DFT results

r2SCAN predicts that AsGaIn≡As• near Al2O3 on As-terminated In0.5Ga0.5As(001) (1.4 Å into the In0.5Ga0.5As from interface 2, the lower As-terminated (001) face of In0.5Ga0.5As against Al2O3, total charge +1, reaction: As-H + H in a bond of the channel → bare As + H2) (remark: one path at one site in one model; the bonds that change differ from those named; the products have a lower arrangement; not checked against measurements) has an energy of the final state relative to the neutral dangling bond alone, H2 in the gas and a hole at the valence edge of In0.5Ga0.5As of 0.40 eV.